First-principles data

| Compound | Space group | Case | Method | Remark | Result |
|---|---|---|---|---|---|
| SrLa₂ | P3̄m1 | - | WC | - | DOS near EF (about ±0.2 eV) 1.565 states/eV per atom; average Fermi velocity 2.209 10⁵ m/s |
| Ti₃Co₂Al (110) | P4/mmm | 8.0 Å slab | r2SCAN | doubtful | DOS near EF (about ±0.2 eV) 0.697 states/eV per atom; spin polarization near EF 11.36 %; highest spin magnetic moment among all atomic sites 0.913 μB |
| Ti₃Te₂ | I4/mmm | freestanding sheet, 2 layers thick | vdW-DF-cx | - | DOS near EF (about ±0.2 eV) 0.845 states/eV per atom |
| SrSc₄Zn₅ | - | (110)-oriented film, approximately 7 Å thick, indexed in the unit cell of the ordered structure | r2SCAN | - | DOS near EF (about ±0.2 eV) 0.781 states/eV per atom |
| Sc₂Co₂Zn (100) | Immm | 9.8 Å slab | r2SCAN+rVV10 | - | DOS near EF (about ±0.2 eV) 0.715 states/eV per atom |
| Sc3RhIn3Sn2 | P-62m | (10-10) surface, 6.3 Å film | PBEsol | - | DOS near EF (about ±0.2 eV) 0.733 states/eV per atom |
| AgAl | P4/mmm | - | PBEsol | - | DOS near EF (about ±0.2 eV) 0.347 states/eV per atom |
| MgRhNiIn (110) | F4̄3m | 4.4 Å slab | vdW-DF3-opt1 | - | DOS near EF (about ±0.2 eV) 0.599 states/eV per atom |
| NbAuAl | P-6m2 | (11-20) surface, 8.7 Å film | PBEsol | - | DOS near EF (about ±0.2 eV) 0.580 states/eV per atom |
| V₂IrC | - | (112̄0)-oriented film, approximately 7 Å thick, indexed in the unit cell of the ordered structure | PBEsol | - | DOS near EF (about ±0.2 eV) 0.901 states/eV per atom |
| Ca₃Zn₄ (010) | Immm | 4.4 Å slab | HSE06 | - | DOS near EF (about ±0.2 eV) 0.594 states/eV per atom |
| TaSnSe₄ | C2/m | freestanding sheet, 3 layers thick | LDA | - | DOS near EF (about ±0.2 eV) 0.420 states/eV per atom |